Simulation summary

crystal; system; functional; remark; final-state (FS) bond length of the new Sn–Si bond [Å]; final-state (FS) bond length of the new Cl–Si bond [Å]
Si(100)-(2×1), with one H on each dimer atom; reaction SnCl4 → SnCl3* + Cl* (opening one of the surface's Si-Si bonds), 1.18 nm² cell; r2SCAN+rVV10; other bonds change too; 2.57; 2.08